Calculated properties

A 2D sheet of HRhS2 (Pmn21) (3 monolayers) was studied in r2SCAN+D3(BJ), where its hole conductivity effective mass (directional harmonic mean) equals 1.061 mₑ.